Simulation summary

Q: What does r²SCAN give for a CoFe₂Ni₂(10-11) slab in R-3m, No. 166 (6.4 Å thick film)?
A: The DOS near EF (about ±0.2 eV) is 0.823 states/eV per atom, the spin polarization around the Fermi energy is -65.53 % and the largest on-site spin moment is 3.132 μ_B.

Q: What does r²SCAN give for the (100) surface of TaNi5 in Cmmm (9.0 Å film)?
A: The DOS near EF (about ±0.2 eV) is 0.873 states/eV per atom.

Q: What does r²SCAN give for an AsCoMg(010) slab in Pnma, No. 62 (9.8 Å thick film)?
A: The DOS near EF (about ±0.2 eV) is 0.613 states/eV per atom.

Task: estimate the HISS result for VW2Si6 in C222.
Answer: DOS near EF (about ±0.2 eV) 0.205 states/eV per atom

Q: What does WC give for NiCu5 in P-3m1?
A: The DOS near EF (about ±0.2 eV) is 0.454 states/eV per atom and the largest on-site spin moment is 0.000 μ_B.

Task: estimate the r²SCAN+rVV10 result for an AlFe₅V₄(110) slab in P4/mmm, No. 123 (8.0 Å thick film) (remark: doubtful).
Answer: DOS near EF (about ±0.2 eV) 0.866 states/eV per atom, spin polarization around the Fermi energy -15.32 % and largest on-site spin moment 2.645 μ_B

Q: What does PBEsol give for an Al₂BIr₆(111) slab in Fm-3m, No. 225 (13.6 Å thick film)?
A: The DOS near EF (about ±0.2 eV) is 0.678 states/eV per atom.

Task: estimate the PBEsol result for Ga₃YZn in I4mm, No. 107.
Answer: DOS near EF (about ±0.2 eV) 0.225 states/eV per atom

Q: What does r²SCAN give for a B₂FeNi(010) slab in P2₁/m, No. 11 (7.5 Å thick film)?
A: The DOS near EF (about ±0.2 eV) is 0.461 states/eV per atom, the spin polarization around the Fermi energy is -5.26 % and the largest on-site spin moment is 2.153 μ_B.

Q: What does rVV10 give for the (10-10) surface of CaMg6Y2 in P6/mmm (15.6 Å film)?
A: The DOS near EF (about ±0.2 eV) is 1.158 states/eV per atom.

Task: estimate the BEEF-vdW result for Ti₃W₄ in R-3m, No. 166.
Answer: DOS near EF (about ±0.2 eV) 1.141 states/eV per atom

Q: What does HISS give for a film, in (010) orientation, of CaGa₂Pt (with a thickness of about 10 Å)?
A: The DOS near EF (about ±0.2 eV) is 0.345 states/eV per atom.

Task: estimate the HSE06 result for a ζ′-Au₅Sn(10-10) slab (8.8 Å thick film).
Answer: DOS near EF (about ±0.2 eV) 0.234 states/eV per atom

Task: estimate the optB88-vdW result for a 2D sheet of Hf₃ScTe₈ in C2/m, No. 12 (2 layers thick).
Answer: DOS near EF (about ±0.2 eV) 0.269 states/eV per atom

Q: What does HSE12s give for a (10-10) film of Fe2Ge (about 11 Å thick, with Co for the outermost Fe)?
A: The DOS near EF (about ±0.2 eV) is 0.210 states/eV per atom, the spin polarization around the Fermi energy is 6.17 % and the largest on-site spin moment is 3.293 μ_B.

Q: What does vdW-DF3-opt2 give for a Ba₄PPt(001) slab in C2/c, No. 15 (12.7 Å thick film)?
A: The DOS near EF (about ±0.2 eV) is 0.968 states/eV per atom.

Task: estimate the LDA result for dicopper tin trisulfide in Imm2, No. 44.
Answer: DOS near EF (about ±0.2 eV) 0.071 states/eV per atom

Q: What does HSE06 give for a Cr₂MoW₃(110) slab in P4/mmm, No. 123 (8.6 Å thick film)?
A: The DOS near EF (about ±0.2 eV) is 0.589 states/eV per atom.

Q: What does PBEsol give for a Ga₂MoTi₃(010) slab in Cmmm, No. 65 (12.9 Å thick film)?
A: The DOS near EF (about ±0.2 eV) is 0.818 states/eV per atom.

Task: estimate the rev-vdW-DF2 result for a 2D sheet of 1T-tantalum disulphide in P-3m1, No. 164 (1 ML).
Answer: DOS near EF (about ±0.2 eV) 0.530 states/eV per atom

Task: estimate the vdW-DF-cx result for F₆HgKLi in P312, No. 149.
Answer: DOS near EF (about ±0.2 eV) 1.144 states/eV per atom, shear modulus (VRH average) 8.13 GPa, Young's modulus E in the Hill approximation 21.92 GPa, elastic stiffness coefficient c11 38.09 GPa, elastic stiffness coefficient c12 23.79 GPa and elastic stiffness coefficient c13 18.29 GPa

Task: estimate the HISS+SOC result for Au₂BaBiIn in I-4m2, No. 119.
Answer: DOS near EF (about ±0.2 eV) 0.407 states/eV per atom

Q: What does HSE06 give for a FeHf₂In(110) slab in P4/mmm, No. 123 (6.4 Å thick film) (remark: doubtful)?
A: The DOS near EF (about ±0.2 eV) is 0.658 states/eV per atom.

Q: What does HSE06 give for a CoGe₂IrLa(100) slab in I-4m2, No. 119 (8.2 Å thick film)?
A: The DOS near EF (about ±0.2 eV) is 0.290 states/eV per atom.